Computed values

* MgZr5Sb2 in P-4m2: r2SCAN+rVV10 volume per atom 22 Å³ per atom
* Ga2LiAsTe2 in Cmc21, orthorhombic: DD-r2SCANH with spin-orbit coupling DD-r²SCANH E_g(min. direct) − E_g(fundamental) 0.00 eV
* Ta4Hg3O12 in R3, rhombohedral: DFT (r2SCAN) shear modulus G 49.8 GPa, Young's modulus 129 GPa
* AlSr2BaP3 in Cmce, orthorhombic: r2SCAN+rVV10 net spin moment 0.0 μB per atom
* Zr3S2 in P63/mmc, hexagonal: DFT (r2SCAN) net spin moment 0.0 μB per atom
* GaZn2Cu2 in P-3m1, trigonal: DFT (r2SCAN) formation enthalpy -0.1 eV/atom
* Ca4Li2SbAsO2 in P4/mmm, tetragonal, (100) slab: r2SCAN+rVV10 surface energy γ 1.1 J/m2
* Bi3Ba6O2 in I4/mmm, tetragonal: DFT (r2SCAN) minimum principal-axis plasma energy ħω_p,min 0.27 eV, ω_p,mid/ω_p,max (principal values) 1, solar absorptance of a flat surface 74 %, visible light transmission (VLT) at 10 nm film thickness 64 %, localized surface plasmon resonance quality factor −ε_1/ε_2 at 633 nm 0.00, reflectivity at 633 nm 24 %